formula; case; theory; remark; segregation energy from the film's middle (negative if favorable) [eV per Ta]
vacuum-separated ZrO2 (-111) slab containing 6 cation layers and constructed from the monoclinic structure (space group P21/c); bare, doped with 1 Ta for Zr and 1 N for O per 44 Å² cell, dopants in the outermost cation layer; one-shot HSE06 on r²SCAN+rVV10 orbitals and geometries; the same calculation in r2SCAN+rVV10 missed its lab check; -0.439